InN (P63mc) with S on 1.39% of the N sites (4.5×10²⁰ cm⁻³) (periodic array of neutral dopants, at the undoped r2SCAN lattice, no spin-orbit coupling) was studied in LAK on r2SCAN geometries (remark: not checked against measurements), where its EF − E_CBM of the pure host at equal electron concentration with a homogeneous compensating background charge equals 1.181 eV. Ta-doped rutile GeO₂ (P42/mnm) with 2.08% of the Ge sites substituted (7.5×10²⁰ cm⁻³) (neutral dopants in a periodic supercell, undoped r2SCAN lattice parameters, without SOC) was studied in LAK on r2SCAN geometries (remark: not checked against measurements; dopant states pin the Fermi level, so the carrier count is an estimate), where its Fermi level relative to the conduction band minimum equals 0.121 eV. MgZnO₂:In (space group Pmc2₁) with In substituting 6.25% of Zn, [In_Zn] = 1.3×10²¹ cm⁻³ (long-range-ordered alloy, regularly spaced neutral dopants, constrained to the pristine r2SCAN cell, no SO coupling) was studied in HSE06 on r2SCAN geometries (remark: not checked against measurements), where its EF − E_CBM of the pure host at equal electron concentration with a homogeneous compensating background charge equals 1.144 eV. Within HSE06 on r2SCAN geometries, La-substituted cubic SrTiO₃ (Pm-3m) ([La] = 2.1×10²¹ cm⁻³, 12.5% of Sr sites) (neutral dopants in a periodic supercell, undoped r2SCAN lattice parameters, without SOC) (remark: not checked against measurements; forms that distort the whole host were lower) is found to have a Fermi level relative to the conduction band minimum of 0.257 eV. F-substituted cubic SrTiO₃ (Pm-3m) ([F] = 2.1×10²¹ cm⁻³, 4.17% of O sites) (neutral dopants in a periodic supercell, undoped r2SCAN lattice parameters, without SOC) was studied in HSE06 on r2SCAN geometries (remark: not checked against measurements; forms that distort the whole host were lower), where its EF − E_CBM of the pure host at equal electron concentration with a homogeneous compensating background charge equals 0.262 eV. Within LAK on r2SCAN geometries, As-substituted Si₃Ge (P-4m2, 1.04% of Si atoms replaced, dopant density 3.8×10²⁰ cm⁻³) (chemically ordered alloy, supercell of neutral dopants, mm2 dopant site with 2 Si and 2 Ge nearest neighbors, lattice constants from undoped r2SCAN, SOC not included) (remark: not checked against measurements; another form is close in energy, and other methods may prefer it; the sampled k-points may miss some valleys) is found to have a Fermi level relative to the conduction band minimum of 0.254 eV. Al:CdS in the wurtzite (P6₃mc) phase at [Al] = 1.2×10²¹ cm⁻³ (6.25% of the Cd sites) (periodic doping, neutral charge state, lattice vectors held at pristine r2SCAN+rVV10 values, SOC off) was studied in HSE06 on r2SCAN geometries (remark: not checked against measurements), where its Fermi energy measured from the bottom of the conduction band for rigid filling of the undoped host bands with as many electrons equals 1.377 eV and its rigid-band density of states at the Fermi level of the undoped host at the same electron concentration equals 2.2e+21 per eV per cm³. InN:Ge (P6_3mc, N_Ge = 8.9×10²⁰ cm⁻³, substitutional on 2.78% of the In sublattice) (neutral dopants in a periodic supercell, undoped r2SCAN lattice parameters, without SOC) was studied in r2SCAN meta-GGA (remark: not checked against measurements), where its Fermi energy measured from the bottom of the conduction band for rigid filling of the undoped host bands with as many electrons equals 1.582 eV and its rigid-band density of states at the Fermi level of the undoped host at the same electron concentration equals 1.7e+21 per eV per cm³. selenium-doped 3C-SiC (F-43m) with [Se_C] = 7.6×10²⁰ cm⁻³ (1.56% of that sublattice) (neutral dopants in a periodic supercell, undoped r2SCAN lattice parameters, without SOC) was studied in TASK on r2SCAN geometries (remark: not checked against measurements; the Fermi level is uncertain), where its Fermi level relative to the conduction band minimum equals 0.573 eV. Zn₂SnO₄ (P₄₁₂₂) with 12.5% Al substitution for Zn (3.1×10²¹ cm⁻³) (neutral dopant in a periodic supercell, site coordinated by 6 O, undoped r2SCAN lattice parameters, without SOC) was studied in LAK on r2SCAN geometries (remark: not checked against measurements), where its Fermi level relative to the conduction band minimum equals 1.840 eV. MgZnO2 (Pmc21) with Si on 6.25% of the Zn sites (1.3×10²¹ cm⁻³) (ordered alloy, periodic array of neutral dopants, at the undoped r2SCAN lattice, no spin-orbit coupling) was studied in HSE06 on r2SCAN geometries (remark: not checked against measurements), where its Fermi level relative to the conduction band minimum equals 1.655 eV. the F-43m GaSb host with germanium incorporated at 3.12% of the gallium lattice positions (5.5×10²⁰ cm⁻³) (periodic doping, neutral charge state, lattice vectors held at pristine r2SCAN+rVV10 values, SOC off) was studied in r2SCAN meta-GGA (remark: not checked against measurements; the sampled k-points may miss some valleys), where its EF − E_CBM of the pure host at equal electron concentration with a homogeneous compensating background charge equals 0.539 eV.